First-principles data

Mg5FeRh6 (space group Immm, orthorhombic) by DFT (r2SCAN) → net magnetic moment μ 0.00 Bohr magnetons per atom
Ag2PdAuI6 (space group P-1, triclinic) by r²SCAN+rVV10 → net magnetic moment μ 0.00 Bohr magnetons per atom